Calculated properties

interstitial H in amorphous Ga-Zn oxide (Ga:Zn = 2:1) (mean over sites) was studied in HSE06 (relaxed in HSE06) (remark: a learned potential made the glass; probably too shallow; leaves out levels buried in the valence band, so may be too shallow), where its filled H KS level vs. CBM, -1 charge state equals -2.71 eV. Within HSE, interstitial hydrogen in amorphous InGaZnO4 quenched at 3 K/ps (4-site average, 2 Zn around the site) (remark: a learned potential made the glass; probably too shallow; leaves out levels buried in the valence band) is found to have a filled H KS level vs. CBM, -1 charge state of -1.81 eV. Within HISS, interstitial hydrogen in amorphous indium gallium zinc oxide (In:Ga:Zn = 1:3:2) (site-averaged value) (remark: a learned potential made the glass; leaves out levels buried in the valence band, so may be too shallow) is found to have a filled H KS level vs. CBM, -1 charge state of -3.09 eV. Within HSE06 (relaxed in HSE06), interstitial H in amorphous In-Ga-Zn oxide (In:Ga:Zn = 3:1:1) (mean over sites) (remark: a learned potential made the glass; probably too shallow; leaves out levels buried in the valence band, so may be too shallow) is found to have a filled H KS level vs. CBM, -1 charge state of -1.78 eV. interstitial hydrogen in amorphous indium gallium zinc oxide (In:Ga:Zn = 1:3:6) (site-averaged value) was studied in DD-PBE0 (remark: a learned potential made the glass; leaves out levels buried in the valence band, so may be too shallow), where its filled H KS level vs. CBM, -1 charge state equals -3.20 eV. interstitial hydrogen in amorphous indium gallium zinc oxide (In:Ga:Zn = 4:1:1) (site-averaged value) was studied in r²SCAN (remark: a learned potential made the glass; probably too shallow; leaves out levels buried in the valence band, so may be too shallow), where its filled H KS level vs. CBM, -1 charge state equals -0.87 eV. H_i defect in amorphous In-Zn oxide, cation ratio In:Zn = 1:2 (6-site average, 2 Zn around the site) was studied in HSE (remark: a learned potential made the glass; probably too shallow; leaves out levels buried in the valence band; some of its traps are shallow in r2SCAN, and may ionise in a larger cell), where its filled H KS level vs. CBM, -1 charge state equals -1.74 eV. H_i defect in amorphous In-Zn oxide, cation ratio In:Zn = 1:1 (site-averaged value) was studied in HSE06 (relaxed in HSE06) (remark: a learned potential made the glass; probably too shallow; leaves out levels buried in the valence band, so may be too shallow; some of its traps are shallow in r2SCAN, and may ionise in a larger cell), where its filled H KS level vs. CBM, -1 charge state equals -1.59 eV. H_i defect in amorphous In-Zn oxide, cation ratio In:Zn = 1:3 (3-site average, 3 Zn around the site) was studied in HSE (remark: a learned potential made the glass; probably too shallow; leaves out levels buried in the valence band; some of its traps are shallow in r2SCAN, and may ionise in a larger cell), where its filled H KS level vs. CBM, -1 charge state equals -1.39 eV. H_i defect in amorphous In-Zn oxide, cation ratio In:Zn = 5:1 (site-averaged value) was studied in HSE (remark: a learned potential made the glass; probably too shallow; leaves out levels buried in the valence band, so may be too shallow), where its filled H KS level vs. CBM, -1 charge state equals -1.49 eV. Within HISS, H_i defect in amorphous In-Zn oxide, cation ratio In:Zn = 2:1 (site-averaged value) (remark: a learned potential made the glass; leaves out levels buried in the valence band, so may be too shallow; some of its traps are shallow in r2SCAN, and may ionise in a larger cell) is found to have a filled H KS level vs. CBM, -1 charge state of -2.36 eV. H_i defect in amorphous In-Ga oxide, cation ratio In:Ga = 1:1 (site-averaged value) was studied in DD-PBE0 (remark: a learned potential made the glass; leaves out levels buried in the valence band, so may be too shallow), where its filled H KS level vs. CBM, -1 charge state equals -3.08 eV. Within DD-PBE0, interstitial hydrogen in amorphous indium gallium zinc oxide (In:Ga:Zn = 5:1:6) (site-averaged value) (remark: a learned potential made the glass; leaves out levels buried in the valence band, so may be too shallow) is found to have a filled H KS level vs. CBM, -1 charge state of -2.44 eV. Within HSE, interstitial hydrogen in amorphous indium gallium zinc oxide (In:Ga:Zn = 2:1:1) (6-site average, 2 In around the site) (remark: a learned potential made the glass; probably too shallow; leaves out levels buried in the valence band) is found to have a filled H KS level vs. CBM, -1 charge state of -2.01 eV. interstitial hydrogen in amorphous indium gallium zinc oxide (In:Ga:Zn = 3:1:2) (site-averaged value) was studied in DD-PBE0 (remark: a learned potential made the glass; leaves out levels buried in the valence band, so may be too shallow), where its filled H KS level vs. CBM, -1 charge state equals -2.59 eV. interstitial H in amorphous In-Ga oxide (In:Ga = 2:1) (mean over 3 sites with 1 In + 1 Ga around the site) was studied in HSE (remark: a learned potential made the glass; probably too shallow; leaves out levels buried in the valence band), where its filled H KS level vs. CBM, -1 charge state equals -1.79 eV.